{"formula": "Al4GaZn", "sg": "Cmcm, No. 63", "xc": "r2SCAN meta-GGA", "3p orbital population per Al atom (occupied states)": 2.2, "Al 3p-band center vs. EF (occupied states) [eV]": -4.51}
{"formula": "AsCNbV", "sg": "P63mc, No. 186", "xc": "r2SCAN meta-GGA", "reflectance (λ = 450 nm) [%]": 47, "reflectance (λ = 550 nm) [%]": 52, "reflectance (λ = 633 nm) [%]": 56, "reflectance (λ = 650 nm) [%]": 56}
{"formula": "LaMgSn", "sg": "Pnma, No. 62", "xc": "r2SCAN meta-GGA", "magnetisation μ0M [T]": 0.10, "P(EF) [%]": -29}
{"formula": "As3P2SeY6", "sg": "C2/m, No. 12", "xc": "r2SCAN meta-GGA", "reflectance (λ = 450 nm) [%]": 34, "reflectance (λ = 550 nm) [%]": 34, "reflectance (λ = 633 nm) [%]": 33, "reflectance (λ = 650 nm) [%]": 33}